First-principles data

Task: estimate the r²SCAN result for ZrNb5 in Cmmm.
Answer: bulk modulus 153 GPa